{"formula": "RuNi8", "sg": "I4/mmm", "xc": "PBEsol", "v_t (polycrystal) [km s⁻¹]": 3.342, "Debye temperature from elastic constants [K]": 503.1}
{"formula": "intermetallic Mn₄Ga₄AlIn₃", "sg": "No. 44", "xc": "r2SCAN", "remark": "not the ground state; doubtful", "v_t (polycrystal) [km s⁻¹]": 2.460, "Debye temperature from elastic constants [K]": 305.6}